Computed values

r²SCAN shifted to the HSE06 gap gives rhombohedral K$_2$NaGa$_3$F$_{12}$ in R$\bar{3}$m a direct absorption onset at α = 1 μm⁻¹ of 8.10 eV, a calculated absorption onset relative to the band gap of 0.30 eV, a direct absorption onset at α = 10 μm⁻¹ of 8.92 eV, a direct-transition absorption coefficient α(589 nm) of 0.00 per μm and a η$_{max}$ of an ideal 0.5 μm thick solar cell (direct transitions only) of 0.0 %. r²SCAN shifted to the HSE06 gap predicts that orthorhombic Rb$_3$IO$_5$ in Cmcm has a direct absorption onset at α = 1 μm⁻¹ of 4.74 eV, a calculated absorption onset relative to the band gap of 0.84 eV, a direct absorption onset at α = 10 μm⁻¹ of 5.49 eV, a direct-transition absorption coefficient α(589 nm) of 0.00 per μm and a η$_{max}$ of an ideal 0.5 μm thick solar cell (direct transitions only) of 0.0 %. r²SCAN shifted to the HSE06 gap predicts that tetragonal AgSiBO$_4$ in I$\bar{4}$ has a direct absorption onset at α = 1 μm⁻¹ of 5.34 eV, a calculated absorption onset relative to the band gap of 0.89 eV, a direct absorption onset at α = 10 μm⁻¹ of 7.77 eV, a direct-transition absorption coefficient α(589 nm) of 0.00 per μm and a η$_{max}$ of an ideal 0.5 μm thick solar cell (direct transitions only) of 0.0 %. r²SCAN shifted to the HSE06 gap gives Sr2ScSbO6 in P21/c a direct absorption onset at α = 1 μm⁻¹ of 6.35 eV, a calculated absorption onset relative to the band gap of 0.65 eV, a direct absorption onset at α = 10 μm⁻¹ of 6.65 eV, a direct-transition absorption coefficient α(589 nm) of 0.00 per μm and a η$_{max}$ of an ideal 0.5 μm thick solar cell (direct transitions only) of 0.0 %. r²SCAN+rVV10 shifted to the HSE06 gap gives C20H14CuO10 in P-1 a direct absorption onset at α = 1 μm⁻¹ of 3.90 eV, a calculated absorption onset relative to the band gap of 0.51 eV, a direct absorption onset at α = 10 μm⁻¹ of 4.49 eV, a direct-transition absorption coefficient α(589 nm) of 0.00 per μm and a η$_{max}$ of an ideal 0.5 μm thick solar cell (direct transitions only) of 0.1 %. r²SCAN shifted to the HSE06 gap predicts that triclinic NaPTeO$_5$ in P$\bar{1}$ has a direct absorption onset at α = 1 μm⁻¹ of 5.19 eV, a calculated absorption onset relative to the band gap of 0.11 eV, a direct absorption onset at α = 10 μm⁻¹ of 5.56 eV, a direct-transition absorption coefficient α(589 nm) of 0.00 per μm and a η$_{max}$ of an ideal 0.5 μm thick solar cell (direct transitions only) of 0.0 %. r²SCAN shifted to the HSE06 gap gives rhombohedral CaAg$_2$MgCl$_6$ in R3 a direct absorption onset at α = 1 μm⁻¹ of 5.14 eV, a calculated absorption onset relative to the band gap of 0.71 eV, a direct absorption onset at α = 10 μm⁻¹ of 5.96 eV, a direct-transition absorption coefficient α(589 nm) of 0.00 per μm and a η$_{max}$ of an ideal 0.5 μm thick solar cell (direct transitions only) of 0.0 %. r²SCAN+rVV10 shifted to the HSE06 gap gives C6H5ClN6 in Pc a direct absorption onset at α = 1 μm⁻¹ of 4.38 eV, a calculated absorption onset relative to the band gap of 0.28 eV, a direct absorption onset at α = 10 μm⁻¹ of 4.41 eV, a direct-transition absorption coefficient α(589 nm) of 0.00 per μm and a η$_{max}$ of an ideal 0.5 μm thick solar cell (direct transitions only) of 0.0 %.